First-principles data

formula, space group, method, DOS near E_F (about ±0.2 eV) [states/eV per atom]
NbW, #67, r²SCAN, 0.642